Calculated properties

formula; space group; case; theory; adsorption energy of whole H2 in r2SCAN [eV]
tetragonal Cu2RhSiSe4(101) surface; I-42m, no. 121; -; r2SCAN; -0.37
tetragonal lithium palladium scandium telluride LiPd2ScTe2(110) surface; P-4m2, no. 115; -; r2SCAN; -0.25
orthorhombic Ag3SF(011) surface; Pnma, no. 62; -; r2SCAN; -0.07
triclinic barium thorium oxide Ba2Th3O8(201) surface; P-1, no. 2; -; r2SCAN; -0.12
hexagonal Pd6Ge2Te(10-12) surface; P-62c, no. 190; -; r2SCAN; -0.29
monoclinic yttrium gallium oxide Y4Ga2O9(10-1) surface; P21/c, no. 14; -; r2SCAN; -0.17
monoclinic strontium niobium oxide Sr7Nb2O12(010) surface; P2/c, no. 13; -; r2SCAN; -0.14
NiCuZn2; P4/mmm; (111) surface; r2SCAN; -0.19